Q: What does r2SCAN meta-GGA give for ScRh₂Sb (space group P4/mmm, tetragonal)?
A: The absorption of a small sphere in water (400 to 700 nm) is 15 μm²/μm³ and the absorption of a small sphere in water (700 to 1350 nm) is 6.5 μm²/μm³.